When ZnCu<sub>3</sub>La (No. 107) is calculated with DFT-r2SCAN, the plasma frequency is 4.13 eV, the Fermi velocity v<sub>F</sub> (rms) is 4.86 ×10⁵ m/s, the interconnect figure of merit ρλ is 15.6 ×10⁻¹⁶ Ω m², the ω<sub>p</sub>,min is 3.80 eV, the maximum plasma energy ħω_p is 4.29 eV and the ρλ product along the best axis is 14.2 ×10⁻¹⁶ Ω m².
We ran DFT-r2SCAN on Pd<sub>6</sub>Y<sub>2</sub>Ge (No. 164) and found that its plasma frequency is 4.28 eV, its Fermi velocity v<sub>F</sub> (rms) is 5.63 ×10⁵ m/s, its interconnect figure of merit ρλ is 16.8 ×10⁻¹⁶ Ω m², its ω<sub>p</sub>,min is 3.04 eV, its maximum plasma energy ħω_p is 6.04 eV and its ρλ product along the best axis is 8.67 ×10⁻¹⁶ Ω m².
We ran DFT-r2SCAN on BaZn3P3 (Pm-3n) and found that its plasma frequency is 3.63 eV, its Fermi velocity v<sub>F</sub> (rms) is 8.49 ×10⁵ m/s and its interconnect figure of merit ρλ is 31.9 ×10⁻¹⁶ Ω m².
When HfTiB3 (Cmcm) is calculated with DFT-r2SCAN, the plasma frequency is 4.11 eV, the Fermi velocity v<sub>F</sub> (rms) is 4.41 ×10⁵ m/s, the interconnect figure of merit ρλ is 14.1 ×10⁻¹⁶ Ω m², the ω<sub>p</sub>,min is 3.24 eV, the maximum plasma energy ħω_p is 4.96 eV and the ρλ product along the best axis is 9.52 ×10⁻¹⁶ Ω m².